Q: What does r2SCAN+U give for a neutral V vacancy in Al2VO4 in Pnma (V-rich)?
A: The energy of formation is 2.41 eV.

Q: What does r2SCAN meta-GGA give for the neutral point defect V_Sn in Hf3Au4Sn4 in No. 121 (tin chemical potential at its upper limit)?
A: The energy of formation is 3.44 eV.

Task: estimate the r2SCAN+U result for the neutral point defect V_Ni in Ni5MnO6 in No. 164 (nickel chemical potential at its upper limit).
Answer: energy of formation 1.89 eV

Q: What does r2SCAN meta-GGA give for a neutral Se vacancy in CaLu2HfSe6 in C2/m (Se-rich)?
A: The energy of formation is 4.65 eV.